Calculated properties

We ran hybrid DFT (HSE06) on a (11-20)-oriented surface of trigonal K3Na3Bi2 in No. 156 (8.4 Å thin film) and found that its mean NN distance is 3.322 Å, its vertical distance between the film's topmost and bottommost nuclei is 8.549 Å and its minimum atomic pair distance r_min is 3.076 Å.

When a 2D sheet of monoclinic Sb2S3 in No. 11 (1L) is calculated with HSE06+D3(BJ), the average electron effective mass is 0.16 m_e.

We ran r2SCAN+D3(BJ) on InGa5Se5S in Cm and found that its hole conductivity effective mass (directional harmonic mean) is 0.316 m_e.

We ran HISS on a (0 1 0)-oriented surface of orthorhombic CuInS2 in No. 33 (7.7 Å thin film) and found that its electron affinity is 3.94 eV. Measurements on CuInS2 (chalcopyrite, I-42d) find an electron affinity of 4.04 eV.

We ran DFT (r2SCAN) on LaY3Te4O4 in C2 and found that its DOS near EF (about ±0.4 eV) is 0.181 states/eV per atom and its energy relative to the composition-weighted average of LaTeO and YTeO in their Cmce forms is 5.919 meV atom⁻¹.

We ran hybrid DFT (HSE06) on a (0 1 0)-oriented surface of monoclinic Ba2N2F in No. 15 (8.2 Å thin film) (remark: doubtful: this k-mesh is coarse for a metal) and found that its valence band maximum below the vacuum level is 1.57 eV.

We ran DFT (r2SCAN) on a neutral Hf vacancy (site 2 of 2) in tetragonal Hf2TiNbN4 in No. 119 (32-atom supercell, referenced to the pure elements) (remark: doubtful) and found that its energy of formation is 2.17 eV.

When a Be-for-In substitution in phi-AgIn2 (on 1 of 16 sublattice sites) is calculated with DFT (r2SCAN), the substitution energy is 1.37 eV.

When a (100) thin film of InSnBi (around 9 Å in thickness) is calculated with DFT (PBEsol) (remark: doubtful), the DOS near EF (about ±0.2 eV) is 0.503 states/eV per atom.

When monoclinic In2Al3GaP6 in No. 8 is calculated with DFT (r2SCAN), the atomic volume is 22.4 Å³ per atom.

We ran DFT (r2SCAN) on a P-for-O substitution (5-fold site) in monoclinic LaO2 in No. 12 (on 1 of 36 sublattice sites) and found that its M_tot per cell is 1 μ_B and its highest spin moment of any atom is 0.144 μ_B.

When a (1 0 0)-oriented surface of tetragonal SrIn8 in No. 139 (4.9 Å thin film) is calculated with hybrid DFT (HSE06) (remark: doubtful: it includes the strain energy of another functional's geometry), the surface formation energy is 0.51 J m-2.

When a (11-20)-oriented surface of hexagonal YAuSi in No. 186 (10.6 Å thin film) is calculated with hybrid DFT (HSE06) (remark: doubtful: it includes the strain energy of another functional's geometry), the surface formation energy is 1.47 J m-2.

When a neutral Ta vacancy in tetragonal ZrTa2Al4 in No. 139 (28-atom supercell, referenced to the pure elements) is calculated with hybrid DFT (HSE06) (remark: doubtful: it includes the strain energy of another functional's geometry), the energy of formation is 2.84 eV.

We ran DFT (PBEsol) on orthorhombic Ta3Mo in No. 51 and found that its DOS near EF (about ±0.4 eV) is 0.964 states/eV per atom.

When the (010) surface of Ta3TiC3Si in Cm (4.6 Å film) is calculated with DFT (r2SCAN), the DOS near EF (about ±0.2 eV) is 0.365 states/eV per atom.